[PBEsol on r2SCAN+rVV10 geometries] rutile TiO2 codoped with 1 Sc_Ti and 1 Sb_Ti per 8 f.u., lowest-energy configuration found, zero stress, space group C2/m, axes of the ideal rutile cell with a ≤ b (remark: not checked against measurements): average Born effective charge of Sc along the a axis = 4.18 e, ⟨Z*bb⟩ of Sc = 4.18 e, average dynamical effective charge of scandium in the c direction = 5.39 e, average Born effective charge of O along the a axis = -2.84 e, ⟨Z*bb⟩ of O = -2.84 e, average dynamical effective charge of oxygen in the c direction = -3.25 e
[PBEsol on r2SCAN+rVV10 geometries] anatase TiO2 with 2 Sc for Ti and 2 Sb for Ti in 8 formula units, lowest arrangement found, stress-free, space group P2221, the ideal anatase cell's axes a ≤ b (remark: not checked against measurements): average Born effective charge of Sc along the a axis = 4.34 e, ⟨Z*bb⟩ of Sc = 4.34 e, average dynamical effective charge of scandium in the c direction = 3.94 e, average Born effective charge of Ti along the a axis = 5.41 e, ⟨Z*bb⟩ of Ti = 5.41 e, average dynamical effective charge of titanium in the c direction = 5.33 e